Computed values

compound	space group	case	method	density of states N(E) averaged over approximately EF ± 0.4 eV [states/eV per atom]
Pt12Mg3Ge	P4/mmm	Cd replacing Mg (Cd_{Mg}) (site 1 of 2), sublattice concentration 1/6	HSE06 hybrid DFT	0.566
Bi6AuPd	R-3	-	DFT (PBEsol)	0.478
Al8CoSc2	P4/mmm	neutral C interstitial defect (C_{i}), 33-atom supercell	r2SCAN meta-GGA	0.288
ScCu6Si2	P4/mmm	neutral Si-on-Cu antisite (12-fold site), 36-atom cell	DFT (PBEsol)	0.328
Ta2ZrBa3O9	P4/mmm	neutral interstitial Zr (Zr_{i}), 30-atom supercell	r²SCAN-L	0.260
Mo4Nb3	R-3	-	r2SCAN meta-GGA	0.598
La6Ge2AsTe3	P-1	neutral interstitial Ge (Ge_{i}), 36-atom supercell	DFT (PBEsol)	0.354
PtCuCaGe2	I-4m2	Hf replacing Ca (Hf_{Ca}), sublattice concentration 1/5	mBEEF	0.413